DFT results

Calculations on a Si vacancy complexed with a substitutional Ge impurity at the Si site (V_Si–Ge_Si) in 4H-CSi (h-site Si next to h-site Si, N↑ − N↓ equivalent to 3 μB with defect charge -1 and 2 μB with defect charge -2, not the ground-state form but a metastable one at charge -2) with DD-r2SCAN (remark: the spin is unsure; the pair isn't bound at some charges; such values missed their lab check) yield a vertical photoluminescence energy for electron capture at charge -1 of 0.46 eV, a vertical electron photoionization energy of the defect in charge state -2 of 1.22 eV, a vertical photoluminescence energy for hole capture at charge -2 of 2.29 eV and an optical ionization energy (vertical) for hole detrapping from charge -1 of 3.04 eV.

With DD-r2SCAN, we obtain for a substitutional Cu impurity at the Al site (Cu_Al) in corundum (Al2O3) (total magnetic moment 1 μB for q = +1 and 2 μB for q = 0) (remark: such values missed their lab check) a vertical photoluminescence energy for electron capture at charge +1 of 7.53 eV and an optical ionization energy (vertical) for hole detrapping from charge +1 of 2.62 eV.

With r²SCAN, we obtain for a N vacancy complexed with an Al vacancy (V_N–V_Al) in wurtzite AlN (total magnetic moment 0 μB for q = +2 and 1 μB for q = +1) (remark: the spin is unsure; may be a broken-symmetry spin state; such energies were too low in their lab check) a vertical photoluminescence energy for electron capture at charge +2 of 3.70 eV, a vertical electron photoionization energy of the defect in charge state +1 of 4.74 eV, a vertical photoluminescence energy for hole capture at charge +1 of 0.16 eV and an optical ionization energy (vertical) for hole detrapping from charge +2 of 1.21 eV.

With DD-r2SCAN, we obtain for a Ga vacancy complexed with a substitutional Ca impurity at the Ga site (V_Ga–Ca_Ga) in beta-Ga2O3 (Ga sites: CN = 4 to O, d_avg = 1.84 Å, and CN = 4 to O, d_avg = 1.84 Å, M = 4 μB (q = +2), 3 μB (q = +1), metastable at q = +1) (remark: it has rearranged away from the named sites; one charge is never the lowest (negative U); the same atoms are lower as another defect; the spin is unsure; such values missed their lab check) a vertical photoluminescence energy for electron capture at charge +2 of 2.52 eV and a vertical electron photoionization energy of the defect in charge state +1 of 5.33 eV.

Calculations on a N vacancy complexed with a substitutional Hf impurity at the Si site (V_N–Hf_Si) in beta-N4Si3 (P63/m, #176) (3-coordinate N site, mean N–Si bond length 1.73 Å, spin-only moments 1 μB (charge +2) and 0 μB (charge +1)) with HISS (remark: one charge is never the lowest (negative U); such values missed their lab check) yield a vertical photoluminescence energy for electron capture at charge +2 of 4.23 eV and an optical ionization energy (vertical) for hole detrapping from charge +2 of 2.40 eV.

Calculations on a Ga vacancy complexed with a substitutional Al impurity at the Ga site (V_Ga–Al_Ga) in wurtzite GaN (P63mc, #186) (total magnetic moment 1 μB for q = -2 and 0 μB for q = -3) with HSE (remark: such energies were too low in their lab check) yield a vertical photoluminescence energy for electron capture at charge -2 of 0.36 eV, a vertical electron photoionization energy of the defect in charge state -3 of 1.57 eV, a vertical photoluminescence energy for hole capture at charge -3 of 1.64 eV and an optical ionization energy (vertical) for hole detrapping from charge -2 of 2.85 eV.